Computed values

Ag4PtSe3 [C2/m, #12]
functional: r²SCAN+rVV10
theoretical density: 8.82 g cm⁻³
decomposition energy ΔE_d (compound minus competing phases): 167 meV/atom
cohesive energy of the solid: 3.41 eV atom⁻¹
DOS at E_F: 0.19 per eV per atom

LiTaWN4 [P-1, #2]
functional: r²SCAN
theoretical density: 8.05 g cm⁻³
cohesive energy of the solid: 6.08 eV atom⁻¹

Cu3NiSi4O12 [P2/m, #10]
functional: r²SCAN+U
theoretical density: 3.97 g cm⁻³
decomposition energy ΔE_d (compound minus competing phases): 46 meV/atom

Ni2CrO5 [I4_1/amd, #141]
functional: r²SCAN+U
theoretical density: 4.47 g cm⁻³
decomposition energy ΔE_d (compound minus competing phases): 73 meV/atom

MnFe [Pm-3m, #221]
functional: r²SCAN
theoretical density: 7.26 g cm⁻³
cohesive energy of the solid: 3.81 eV atom⁻¹
DOS at E_F: 0.521 per eV per atom

MgCN2 [R-3m, #166]
functional: r²SCAN+rVV10
theoretical density: 2.48 g cm⁻³
decomposition energy ΔE_d (compound minus competing phases): -324 meV/atom
cohesive energy of the solid: 5.57 eV atom⁻¹

NaBa2IrO6 [Fm-3m, #225]
functional: r²SCAN
theoretical density: 6.86 g cm⁻³
decomposition energy ΔE_d (compound minus competing phases): -60 meV/atom
cohesive energy of the solid: 4.90 eV atom⁻¹
DOS at E_F: 0.59 per eV per atom

FrMoO3F [P4_1, #76]
functional: r²SCAN+rVV10
theoretical density: 6.27 g cm⁻³
decomposition energy ΔE_d (compound minus competing phases): -2 meV/atom

BaO [I-43d]
functional: r²SCAN
theoretical density: 5.14 g cm⁻³
decomposition energy ΔE_d (compound minus competing phases): 200 meV/atom
cohesive energy of the solid: 5.00 eV atom⁻¹
measured: BaO (Fm-3m): cohesive energy = 983 kJ/mol (298 K, standard enthalpy of atomisation); BaO (rock salt, Fm-3m): density = 5.992 g/cm³ (298 K, X-ray density)

WRh3As5 [Pm, #6]
functional: r²SCAN+rVV10
theoretical density: 9.56 g cm⁻³
decomposition energy ΔE_d (compound minus competing phases): 101 meV/atom
cohesive energy of the solid: 4.98 eV atom⁻¹
DOS at E_F: 0.35 per eV per atom

Ti2ReB3 [Pnma, #62]
functional: r²SCAN
theoretical density: 8.66 g cm⁻³
decomposition energy ΔE_d (compound minus competing phases): 74 meV/atom
cohesive energy of the solid: 6.78 eV atom⁻¹
DOS at E_F: 0.25 per eV per atom

TiTl2 [R-3m, #166]
functional: optB86b-vdW
theoretical density: 11.14 g cm⁻³
decomposition energy ΔE_d (compound minus competing phases): 279 meV/atom
DOS at E_F: 0.83 per eV per atom

CuSiO [C2, #5]
functional: r²SCAN
theoretical density: 4.15 g cm⁻³
decomposition energy ΔE_d (compound minus competing phases): 112 meV/atom
cohesive energy of the solid: 5.23 eV atom⁻¹
DOS at E_F: 0.18 per eV per atom

CoGaNbO6 [P2_1/c, #14]
functional: r²SCAN+U
theoretical density: 5.79 g cm⁻³
decomposition energy ΔE_d (compound minus competing phases): 68 meV/atom

VCu2Zn [P4/mmm, #123]
functional: r²SCAN
theoretical density: 8.10 g cm⁻³
decomposition energy ΔE_d (compound minus competing phases): 10 meV/atom
cohesive energy of the solid: 3.54 eV atom⁻¹
DOS at E_F: 0.44 per eV per atom

CoNi2Ge2 [C2/m, #12]
functional: r²SCAN
theoretical density: 8.35 g cm⁻³
decomposition energy ΔE_d (compound minus competing phases): 22 meV/atom
cohesive energy of the solid: 4.55 eV atom⁻¹
DOS at E_F: 0.40 per eV per atom

B-type Sm2O3
functional: r²SCANh
theoretical density: 7.78 g cm⁻³
decomposition energy ΔE_d (compound minus competing phases): 15 meV/atom
measured: density = 7.68 g/cm³ (monoclinic)

CaTiVCoCu [Imma]
functional: r²SCAN
theoretical density: 4.77 g cm⁻³
decomposition energy ΔE_d (compound minus competing phases): 48 meV/atom
cohesive energy of the solid: 4.17 eV atom⁻¹
DOS at E_F: 0.76 per eV per atom

Mn4Zn3Ga [Im-3m]
functional: r²SCAN
theoretical density: 7.03 g cm⁻³
decomposition energy ΔE_d (compound minus competing phases): 16 meV/atom
cohesive energy of the solid: 2.65 eV atom⁻¹
DOS at E_F: 0.53 per eV per atom

Sc2Te3 [P-31m, #162]
functional: r²SCAN+rVV10
theoretical density: 5.25 g cm⁻³
cohesive energy of the solid: 4.59 eV atom⁻¹
measured: Sc2Te3 (Sc2Te3 type, rhombohedral, R-3m): density = 5.26 g/cm³ (298 K); Sc2Te3 (phase not stated): cohesive energy = 4.38 eV per atom (heats of formation)

Ge2Se3 [C2/m], no spin
functional: r²SCAN+rVV10
theoretical density: 4.55 g cm⁻³
cohesive energy of the solid: 3.51 eV atom⁻¹

PtSc2S4 [Cmmm]
functional: r²SCAN+rVV10
theoretical density: 5.15 g cm⁻³
decomposition energy ΔE_d (compound minus competing phases): 171 meV/atom
cohesive energy of the solid: 5.40 eV atom⁻¹
DOS at E_F: 0.21 per eV per atom

Pa2GeS [P4/mmm]
functional: r²SCAN
theoretical density: 10.22 g cm⁻³
cohesive energy of the solid: 6.04 eV atom⁻¹
DOS at E_F: 0.834 per eV per atom

Mn8Al4B8PoO24S [P-42m, #111]
functional: r²SCAN+U
theoretical density: 3.83 g cm⁻³
decomposition energy ΔE_d (compound minus competing phases): 9 meV/atom

AlTaWO7 [P-1]
functional: r²SCAN+rVV10
theoretical density: 6.72 g cm⁻³
decomposition energy ΔE_d (compound minus competing phases): 110 meV/atom
cohesive energy of the solid: 6.82 eV atom⁻¹

NdNiSb [F-43m, #216]
functional: r²SCAN
theoretical density: 7.90 g cm⁻³
decomposition energy ΔE_d (compound minus competing phases): 27 meV/atom

NbWS5 [P2_1/m, #11]
functional: r²SCAN+rVV10
theoretical density: 4.86 g cm⁻³
decomposition energy ΔE_d (compound minus competing phases): 61 meV/atom
cohesive energy of the solid: 5.25 eV atom⁻¹
DOS at E_F: 0.09 per eV per atom

Sr2FeGaAsO3 [P4/nmm, #129]
functional: r²SCAN
theoretical density: 5.73 g cm⁻³
decomposition energy ΔE_d (compound minus competing phases): -7 meV/atom
cohesive energy of the solid: 4.87 eV atom⁻¹
DOS at E_F: 0.05 per eV per atom

LaY2Ti4N8 [I4/mmm]
functional: r²SCAN
theoretical density: 5.20 g cm⁻³
decomposition energy ΔE_d (compound minus competing phases): 139 meV/atom
cohesive energy of the solid: 6.30 eV atom⁻¹
DOS at E_F: 0.12 per eV per atom

VP2O7 [Pbca]
functional: r²SCAN+U
theoretical density: 2.85 g cm⁻³
decomposition energy ΔE_d (compound minus competing phases): 35 meV/atom

Na7Ni3Al10O24 [Amm2, #38]
functional: r²SCAN
theoretical density: 3.77 g cm⁻³
cohesive energy of the solid: 5.32 eV atom⁻¹

PrZrCl7 [P42/mmc]
functional: r²SCAN+rVV10
theoretical density: 2.38 g cm⁻³
decomposition energy ΔE_d (compound minus competing phases): 138 meV/atom